Compound, Symmetry, System, Method, Remark, Result
Ni3Te2Se4 (110) surface, "C2/m, no. 12", 3.6 Å film, PBEsol, "doubtful: the average over energy may be far from the value at the Fermi level itself, and can even change the other way", density of electronic states g(E) within roughly 0.2 eV on either side of the Fermi level 0.607 states/eV per atom
CaPdZn2Ge, Imm2, -, PET-OMAD-S (machine-learned potential), -, V/N 18.0 Å³ per atom
ordered Zr3Mo1.5W0.5, "Amm2, no. 38", -, PBEsol, doubtful: it relaxed to a cell whose proportions differ from the given one's by over 8%, V/N 18.9 Å³ per atom
Ga2GeO5, "Pnnm, no. 58", "W replacing Ge, 1 in 4", r2SCAN, doubtful: two programs disagree under PBEsol, maximum spin magnetic moment on a single atom 0.888 Bohr magnetons
2H-niobium diselenide, -, "Te replacing Se, 1 in 16", HSE06+D3(BJ), "doubtful: the cells may differ in a second way, such as a distortion that only some of them made, so their differences needn't come from the stated change", ΔE_sub 0.49 eV
Na2CdBr2Cl2, "Cmmm, no. 65", -, PBEsol, -, ΔEf -1.47 eV atom⁻¹
HfWTi2O8, "P-4m2, no. 115", "Nb replacing W, 1 in 4", r2SCAN, -, lattice parameter a 3.918 angstrom; cell parameter along the c axis 9.477 angstrom; average nearest-neighbor distance at the 6-coordinate dopant site 1.997 angstrom; volumetric strain based on volume per atom 2.092 %
InAl3B4As8, "Cm, no. 8", "neutral vacancy on the As sublattice (site 1 of 8), 48-atom cell", HSE06, -, density of electronic states g(E) within roughly 0.4 eV on either side of the Fermi level 0.059 states/eV per atom
K2NiBr5, I4mm, "neutral H interstitial, 32-atom cell, from the pure elements", PBEsol, -, formation energy 0.10 eV
Hf5MoRu4, P4/mmm, -, PET-OMat-S (machine-learned potential), -, elastic tensor component C44 69.48 GPa; VRH Poisson's ratio 0.301; longitudinal sound velocity vl (polycrystalline) 4.732 km/s; transverse elastic wave velocity in the polycrystal 2.523 km/s; Debye temperature ΘD from the average sound velocity 324.6 K
Y6MnSn2 (10-10) surface, "P-62m, no. 189", 7.0 Å film, PBEsol, -, magnetic moment per atom 0.04 μB/atom
TiAu2Zn2 (110) surface, "Cmcm, no. 63", 8.2 Å film, HSEsol, -, density of electronic states g(E) within roughly 0.2 eV on either side of the Fermi level 0.462 states/eV per atom
MgYSc (100) surface, "P4/nmm, no. 129", 8.4 Å film, r2SCAN, -, surface energy per unit area 1.15 J m-2
Li2In2STe3, "C2, no. 5", "Sb replacing Te (site 1 of 2), 1 in 12", WC, -, calculated widest band gap in the vicinity of the Fermi level 0.883 eV; calculated ε(lowest unoccupied) − ε(highest occupied) 0.221 eV
Cs2BaI4 (010) surface, "C2/m, no. 12", 10.2 Å film, HISS, -, calculated Eg 4.72 eV
TiVO4, "C2/m, no. 12", -, HSE06, -, V/N 11.6 Å³ per atom
Ca6Ge2O, P21/c, "neutral N interstitial, 36-atom cell, from the pure elements", r²SCAN+rVV10, -, formation energy -3.59 eV
In4Sn3O12, P1, -, HSE06, -, strong-absorption onset (α = 10 μm⁻¹) 4.133 eV; reflectivity R(λ = 589 nm) 11.31 %; refractive index at 589 nm 2.013; 589 nm extinction coefficient 0.000; refractive index at 193 nm 2.135; 193 nm extinction coefficient 0.498
Ba6MoWO12, "R-3, no. 148", -, r2SCAN, -, V/N 18.5 Å³ per atom
Ta6Al7 (10-11) surface, "R-3m, no. 166", 13.1 Å film, HSE06, -, calculated Eg 0.00 eV
Al3B2As5, "R3m, no. 160", "neutral vacancy on the B sublattice (site 1 of 2), 70-atom cell, from the pure elements", PBEsol, "doubtful: the cells may differ in a second way, such as a distortion that only some of them made, so their differences needn't come from the stated change", formation energy 0.47 eV
ZnC4H2O4, C2/c, "P substituting for C (next to 1 H), 1 in 16", r2SCAN, -, net spin magnetic moment per cell 1 Bohr magnetons; maximum spin magnetic moment on a single atom 0.333 Bohr magnetons
RhCoZnSn, F-43m, "(110) surface, 4.3 Å film", PBEsol, -, surface energy per unit area 1.49 J m-2
PdGa (001) surface, "P213, no. 198", 14.6 Å film, N12, -, density of electronic states g(E) within roughly 0.2 eV on either side of the Fermi level 0.280 states/eV per atom
geikielite (magnesium titanate), "R-3, no. 148", "Ru replacing Mg, 1 in 8", HSE06, -, ΔE_sub 4.97 eV
ScInZnSe3, P21/m, "(010) surface, 7.8 Å film", HSEsol, -, calculated Eg 1.96 eV
In3Al2N2P3, "R3m, no. 160", -, PET-OMat-S (machine-learned potential), -, G_Hill 33.49 GPa; VRH Young's modulus 88.58 GPa; elastic tensor component C11 138.4 GPa; elastic tensor component C12 54.25 GPa; elastic tensor component C13 48.04 GPa; elastic tensor component C33 172.9 GPa
Sc2WRh9, P4/mmm, "Nb substituting for W, 1 in 4", HSE12s, -, density of electronic states g(E) within roughly 0.4 eV on either side of the Fermi level 0.561 states/eV per atom
Mg2MnI6, "P-31m, no. 162", "two-dimensional crystal, 2 layers", PBEsol+SOC, -, magnetic moment per atom 0.56 μB/atom
Ag2Cu2Al, "P3m1, no. 156", "neutral vacancy on the Ag sublattice (next to 6 Ag and 6 Cu), 40-atom cell", optB88-vdW, -, density of electronic states g(E) within roughly 0.4 eV on either side of the Fermi level 0.278 states/eV per atom
RbTiSe2 (001) surface, "C2/c, no. 15", 11.0 Å film, LDA, -, maximum spin magnetic moment on a single atom 1.245 Bohr magnetons
La2Zn7Ga, "P-4m2, no. 115", "neutral vacancy on the La sublattice, 30-atom cell", r2SCAN, -, density of electronic states g(E) within roughly 0.4 eV on either side of the Fermi level 0.496 states/eV per atom